First-principles data

crystal  symmetry  system  theory  remark  gallium-69 hyperfine parameter along the principal axis of weakest coupling [MHz]  gallium-69 hyperfine parameter along the principal axis of second-strongest coupling [MHz]  ⁶⁹Ga principal hyperfine coupling constant (largest in magnitude) [MHz]
GaInO4Zn  P2/m  Pt dopant on a Ga site, Ga and Zn ordered in rows, charge 0, spin 1/2, about Cs symmetry, nucleus: Ga with 5 O at 1.88 to 2.14 Å, 5.46 Å from the atom with the most spin  HSE06  the isotropic part lacks core polarization  7.09  7.10  8.42
GaN  -  N vacancy, charge +2, spin 1/2, about C3v symmetry, nucleus: Ga with 3 N at 1.89 to 1.90 Å, with the most spin, mean of 3 alike  HSE06  this charge is never the stable one; the isotropic part lacks core polarization  40.6  40.8  123
monoclinic Ga2O3  -  Zn dopant on a Ga site, charge 0, spin 1/2, on the Ga site with 4 O at a mean 1.84 Å, about Cs symmetry, nucleus: Ga with 4 O at 1.83 to 1.87 Å, 4.43 Å from the atom with the most spin, mean of 2 alike  HSE06  the isotropic part lacks core polarization  -1.67  -3.81  -4.10
AsGa  -  As vacancy, charge 0, spin 1/2, about Cs symmetry, nucleus: Ga with 4 As at 2.45 to 2.46 Å, 4.13 Å from the atom with the most spin  HSE06  this charge is never the stable one; the isotropic part lacks core polarization  107  109  124